With rVV10, we obtain for a Se_Pd (q = 0) center (site 1 of 2) in PdSeS (P2_1/c) (cell size N_atoms = 24) an average displacement of first-nearest-neighbor atoms away from the defect site of 0.180 Å and a greatest distance moved by any host atom of 0.218 Å.
Calculations on the (10-10) surface of wurtzite GaN (P63mc) (11.0 Å film) with PBEsol yield an ionization energy of 5.74 eV. In experiments on GaN (P63mc), the ionisation energy is 7.5 eV (p-type; sum of electron affinity and band gap).
With PBEsol, we obtain for YGaO3 (R3c) a polycrystalline longitudinal elastic wave velocity vl of 6.235 km/s, a transverse sound velocity vt of the polycrystalline aggregate of 3.353 km/s and an elastic Debye temperature θD of 497.7 K.
With SevenNet-l3i5 (machine-learned potential), we obtain for a V_As (q = 0) center in Sr2TlAsI2 (P-6m2) (biaxially strained by +0.75% in the (0001) plane (ordered-cell indices), supercell of 24 atoms, chemical potentials of the pure elements) a defect formation enthalpy ΔHf of 1.39 eV.
Calculations on Hf3ZrS5Se3 (Pm) with r2SCAN+D3(BJ) yield a formation energy of -1.76 eV per atom.
With PET-OMat-S (machine-learned potential), we obtain for a FeNiB2(100) slab (Pmn2_1) (t_film = 7.7 Å) a specific surface energy of 2.79 J/m^2.
Calculations on D023 zirconium trialuminide with PBE yield a DOS near EF (about ±0.4 eV) of 0.268 states/eV per atom.
With RPBE, we obtain for the (11-20) surface of Si2CGe (R3m) (6.7 Å film) (remark: doubtful: it includes the strain energy of another functional's geometry) a specific surface energy of 0.32 J/m^2.